First-principles data

TaN(001)/a-HfO2/TaN(001) MIM structure with 4.8 added oxygen atoms per nm², Ta atom (bonded to 5 N at 2.17 to 2.27 Å and 1 Ta at 2.85 Å; 2.1 Å from the defect's centre; 4.5 Å into the electrode from the electrode's other outer plane) at an N vacancy (4.4 Å into the electrode from the electrode's outer plane) in a stack by PBEsol ΔSCF on r²SCAN geometries (remark: atoms' shifts narrowly missed their lab check; one small model of the interface; the stack has a lower, rebuilt form) -> Ta 4f binding-energy shift from gaseous TaF5 (Fermi-level reference for the solid, vacuum-level reference for the gas) -11.72 eV, Ta 4f core-level shift relative to the mean binding energy inside the defect-free electrode -0.33 eV, Ta 4f core-level shift in the initial-state approximation, relative to the average for atoms inside the electrode in the absence of the defect -0.46 eV, Ta 4f CLS, final-state part (ref. electrode interior mean, no defect) 0.13 eV
Al2O3 (amorphous) contacted on both sides by TaN(001), Ta atom (bonded to 1 O at 2.15 Å and 5 N at 2.23 to 2.82 Å; in the electrode's outer plane) in a stack by PBEsol ΔSCF on r²SCAN geometries (remark: atoms' shifts narrowly missed their lab check; one small model of the interface; the stack has a lower, rebuilt form) -> Ta 4f binding-energy shift from gaseous TaF5 (Fermi-level reference for the solid, vacuum-level reference for the gas) -11.35 eV, ΔBE (Ta 4f, vs. electrode-interior mean) -0.01 eV, Ta 4f core-level shift in the initial-state approximation, referenced to the mean line inside the electrode -0.05 eV, final-state component of the Ta 4f CLS (vs. mean line in the electrode interior) 0.04 eV